When Li on Ga's site next to Mn on Ga's site in wurtzite GaN in P63mc (charge -2, spin 2, about Cs symmetry, nucleus: N with 1 Mn at 1.85 Å, 2 Ga at 1.89 Å and 1 Li at 2.16 Å, 1.85 Å from the atom with the most spin) is calculated with HSE06 hybrid DFT, the ¹⁴N HFC principal value Aii (lowest in magnitude) is 2.15 MHz, the intermediate-magnitude principal value of the ¹⁴N hyperfine tensor is 3.52 MHz, the largest-magnitude principal value of the ¹⁴N hyperfine tensor is -6.04 MHz and the part of the ¹⁴N hyperfine constant a_iso due to core-electron spin polarization is 2.02 MHz.
When a Sb substitutional on N (SbN) in w-aluminum nitride (charge +3, spin 3/2, about C3v symmetry, nucleus: N with 4 Al at 1.87 to 1.93 Å, 2.93 Å from the atom with the most spin, mean of 3 alike) is calculated with HSE06 hybrid DFT (remark: the ground state is unsure), the ¹⁴N HFC principal value Aii (lowest in magnitude) is 4.03 MHz, the intermediate-magnitude principal value of the ¹⁴N hyperfine tensor is 4.07 MHz, the largest-magnitude principal value of the ¹⁴N hyperfine tensor is 11.3 MHz and the part of the ¹⁴N hyperfine constant a_iso due to core-electron spin polarization is -2.29 MHz.